{"compound": "orthorhombic Gd3PdRh5In3", "space_group": "#44", "method": "PET-OMat-S (machine-learned potential)", "remark": "doubtful: the cell and its end members may not have kept one structure", "energy of mixing ΔE_mix (reference states: GdPd2In and GdRh2In, both in space group Fm-3m) [meV per atom]": 7.036}